[PET-OMAD-S (machine-learned potential)] WMoO6, sheet, -1% biaxial strain in its plane (remark: doubtful): energy relative to the unstrained cell = 2.511 meV/atom, mean in-plane stress, positive in tension = -2.409 N/m